Computed values

Q: What does SevenNet-0 (machine-learned potential) give for monoclinic I4 In2 Sr1 (space group #12)?
A: The bulk modulus is 7 GPa.

Q: What does DFT (PBEsol) give for tetragonal Cd1 Hg4 Te5 (space group #82)?
A: The bulk modulus is 42 GPa.

Task: estimate the PET-OMat-S (machine-learned potential) result for tetragonal Ba1 Se4 Ti1 Zn1 (space group #125).
Answer: bulk modulus 24 GPa

Q: What does DFT (PBEsol) give for monoclinic Ag4 Hg2 I4 S1 Se1 (space group #8)?
A: The bulk modulus is 29 GPa.

Q: What does DFT (PBEsol) give for PbCd3SeS3 (space group Cm)?
A: The bulk modulus is 39 GPa.

Q: What does DFT (LDA) give for YSc4 (space group I4/m)?
A: The bulk modulus is 57 GPa.

Task: estimate the EAM (force field) result for cubic Pd1 Pt1 Ta6 (space group #200).
Answer: bulk modulus 171 GPa

Task: estimate the DFT (PBEsol) result for tetragonal C1 Ge1 (space group #136).
Answer: bulk modulus 172 GPa

Q: What does DFT (r2SCAN) give for orthorhombic Al4 As1 Cu2 P1 Se4 (space group #21)?
A: The bulk modulus is 76 GPa.

Task: estimate the SevenNet-0 (machine-learned potential) result for orthorhombic Au1 Ca2 Cu1 (space group #65).
Answer: bulk modulus 45 GPa

Task: estimate the PET-MAD-S 1.6 (machine-learned potential) result for tetragonal Hf3 Rh2 Ta1 (space group #123).
Answer: bulk modulus 145 GPa

Q: What does DFT (PBEsol) give for MgAs3P (space group Pc)?
A: The bulk modulus is 51 GPa.

Q: What does PET-OMat-S+D3(BJ) (machine-learned potential) give for monoclinic S1 Sb4 Te5 (space group #6)?
A: The bulk modulus is 36 GPa.

Q: What does PET-OMAD-S (machine-learned potential) give for Rb2SrSn2S4 (space group C2/m)?
A: The bulk modulus is 23 GPa.

Task: estimate the DFT (PBEsol) result for rhombohedral Lu1 O3 Y1 (space group #148).
Answer: bulk modulus 154 GPa

Task: estimate the DFT (PBEsol) result for monoclinic Al1 La2 Si1 (space group #11).
Answer: bulk modulus 58 GPa